Calculated properties

[LC-ωPBE-D3(BJ)/SMD//B3LYP-D4] the aqueous cleavage of the Si-O bond of Si(C6H5)(OH)2-OSiH3 (a cluster model of a low-k film or a silane's monolayer) by acid hydrolysis with H3O⁺, 3 further explicit waters, etchant at 1 mol/L, associative path (remark: this method missed its lab check; probably too high, as the hydronium must stay beside the bond): activation free energy at 25 °C (largest rise from the reactants or any earlier minimum) = 79.4 kJ/mol, common logarithm of the transition-state theory (TST) rate per bond per second in 1 molar etchant at 25 °C = -1.1
[LC-ωPBE-D3(BJ)/SMD//B3LYP-D4] H₃O⁺-mediated In–P bond hydrolysis in In(OH)₂(H₂O)–PH₂ (InP cluster model) in aqueous solution, explicit solvation by 6 extra waters, 1 molar etchant, hydrolytic mechanism (remark: this method missed its lab check; the metal has fewer neighbors than in many solids, so may react far more easily than its film; the metal may hold too few waters; ωB97M-V's barriers on metals are below measured ones): activation free energy at 25 °C (largest rise from the reactants or any earlier minimum) = 65.0 kJ/mol, common logarithm of the transition-state theory (TST) rate per bond per second in 1 molar etchant at 25 °C = 1.4